Simulation summary

Task: estimate the PBEsol on r2SCAN geometries result for an extra Sb atom in amorphous Ta2N (relaxed from the largest voids, mean over sites) (remark: the same calculation in r2SCAN missed its lab check; a learned potential made the glass; other atoms move most in some hops; an estimate, as the glass settled further at some sites; some hops don't start from their lowest state; single hops understate the barrier to diffusion).
Answer: solution energy at the easiest hop's saddle (against bulk Sb) 2.60 eV

Q: What does r2SCAN give for phosphorus interstitial in amorphous W$_2$C (initially placed in the largest voids and relaxed, averaged over sites) (remark: this method missed its lab check; a learned potential made the glass; an estimate, as the glass settled further at some sites; the glass settled further at some sites; single hops understate the barrier to diffusion)?
A: The solution energy at the easiest hop's saddle (against bulk P) is 1.79 eV.

Task: estimate the RPBE on r2SCAN geometries result for sodium interstitial in amorphous Ru$_{70}$Ta$_{30}$ (initially placed in the largest voids and relaxed, averaged over sites) (remark: not checked against measurements; a learned potential made the glass; some hops end in hardly any well; a lower path may be missing).
Answer: solution energy at the easiest hop's saddle (against bulk Na) 4.38 eV

Task: estimate the PBEsol on r2SCAN geometries result for lanthanum interstitial in amorphous Ni$_{60}$Nb$_{40}$ (initially placed in the largest voids and relaxed, averaged over sites) (remark: not checked against measurements; a learned potential made the glass; other atoms move most in some hops).
Answer: solution energy at the easiest hop's saddle (against bulk La) 3.61 eV